{"formula": "Zn2HgCdTe4", "sg": "P-4m2, tetragonal", "case": "Se-on-Te substitution (next to 2 Hg and 2 Zn), 25% Se doping", "xc": "PBEsol", "theoretical largest eigenvalue gap in the neighborhood of the Fermi level [eV]": 0.298, "theoretical E_gap (HOMO-LUMO) [eV]": 0.298}
{"formula": "In2STe2", "sg": "Cm, monoclinic", "xc": "DD-r2SCANH", "theoretical largest eigenvalue gap in the neighborhood of the Fermi level [eV]": 2.296, "theoretical E_gap (HOMO-LUMO) [eV]": 2.296}
{"formula": "Cd6STe5", "sg": "P3m1, trigonal", "xc": "r2SCAN+D3(BJ)-ATM", "theoretical largest eigenvalue gap in the neighborhood of the Fermi level [eV]": 0.817, "theoretical E_gap (HOMO-LUMO) [eV]": 0.817}
{"formula": "Ga5In3N8", "sg": "Pm, monoclinic", "case": "neutral Ga vacancy (site 4 of 5), 32-site supercell", "xc": "DD-PBE0", "theoretical largest eigenvalue gap in the neighborhood of the Fermi level [eV]": 0.903, "theoretical E_gap (HOMO-LUMO) [eV]": 0.903, "net spin magnetization integrated over the cell [μ_B]": 3, "maximum local spin moment [μ_B]": 0.660}